Compound & Case & Theory & Remark & Result \\
\hline
O vacancy near the interface of SiO$_2$ on relaxed Si$_{0.25}$Ge$_{0.75}$(001) & 5.4 Å into the amorphous SiO2 from interface 1, total charge 0, reaction: Si-Si + H2 → Si-H + H-Si & HISS & one path at one site in one model; not checked against measurements & energy of the initial state relative to the neutral site alone and H2 in the gas 0.17 eV; energy of the transition state relative to the neutral site alone and H2 in the gas 2.51 eV; energy of the final state relative to the neutral site alone and H2 in the gas -1.07 eV \\
O vacancy near the interface of SiO$_2$ on the ±c polar faces of 4H-SiC & 1.2 Å into the amorphous SiO2 from interface 2, the C face, (000-1), of 4H-SiC against SiO2, total charge 0, reaction: among the atoms of Si-Si + H2, a step that breaks H-H and forms Si-H and Si-H & r²SCAN & one path at one site in one model; not checked against measurements & energy of the initial state relative to the neutral site alone and H2 in the gas -0.02 eV; energy of the final state relative to the neutral site alone and H2 in the gas -2.04 eV \\